HSE06 run on ZnVF5 in C2/c, O substituting for F (site 1 of 3), 5% O finished: lattice parameter a = 8.525 Å, b-axis length = 6.180 Å, c lattice constant = 7.480 Å, ⟨d⟩ from the doped site to its 3 NNs = 2.008 Å, relative change in volume per atom = -0.777 %
HSE06 run on Hf4Zr3C2N5 in Cm, B substituting for C (BC) (next to 3 Hf and 3 Zr), 1-in-6 replacement (remark: doubtful: it includes the strain energy of another functional's geometry) finished: substitution energy = 1.03 eV
HSE06 run on RuCu5 in C2/m, (100) surface, 3.8 Å film (remark: doubtful: it includes the strain energy of another functional's geometry) finished: surface formation energy = 1.53 J/m²
PBEsol run on intermetallic Sc3RhAl3Sn2 in P-62m, (10-10)-oriented surface, 18.0 Å thick finished: density of states within about 0.2 eV of the Fermi energy = 0.437 states/eV per atom
r2SCAN run on mercury nitride (HgN2) in C2/m finished: calculated largest spacing between adjacent energy levels near the Fermi level = 1.497 eV, calculated highest occupied to lowest unoccupied eigenvalue gap = 1.497 eV
PBEsol run on SrAuP in I41md, (100) surface, 4.3 Å film finished: conduction band minimum below the vacuum level = 1.81 eV
HSE06 run on BaBi3 in C2/m (remark: doubtful: it includes the strain energy of another functional's geometry) finished: ΔHf = -0.55 eV atom⁻¹
HSE06 run on intermetallic Ir5Pt in Cmmm finished: density of states within about 0.2 eV of the Fermi energy = 0.771 states/eV per atom
r2SCAN run on strontium tin telluride (SrSn2Te3) in C2/m finished: lattice parameter a = 7.945 Å, b-axis length = 13.87 Å, c lattice constant = 4.596 Å
PBEsol run on intermetallic TaNbNi in Fmmm, (110)-oriented surface, 4.2 Å thick finished: calculated band gap = 0.00 eV
HSE06 run on Rb3TeF in Pm-3m finished: calculated largest spacing between adjacent energy levels near the Fermi level = 3.035 eV, calculated highest occupied to lowest unoccupied eigenvalue gap = 3.035 eV
HSE06 run on Rb (rubidium) in I4/mmm, (001)-oriented surface, 10.7 Å thick (remark: doubtful: it includes the strain energy of another functional's geometry) finished: surface formation energy = 0.09 J/m²
r2SCAN+SOC run on intermetallic PdZnIn4 in P4/mmm, (101)-oriented surface, 3.7 Å thick (remark: doubtful) finished: density of states within about 0.2 eV of the Fermi energy = 0.418 states/eV per atom
r2SCAN run on ordered Ge0.2Si0.8 in I41/a, neutral Si monovacancy (VSi), cell size N_atoms = 40 finished: average outward displacement of the defect's nearest neighbors = -0.268 Å, largest host-atom relaxation distance = 0.379 Å
r2SCAN run on Mg5PdIn in P4/mmm finished: density of states within about 0.4 eV of the Fermi energy = 0.327 states/eV per atom
BEEF-vdW run on potassium ruthenium oxide (KRuO3) in P21/c, (010)-oriented surface, 8.2 Å thick (remark: doubtful: it includes the strain energy of another functional's geometry) finished: surface formation energy = 0.39 J/m²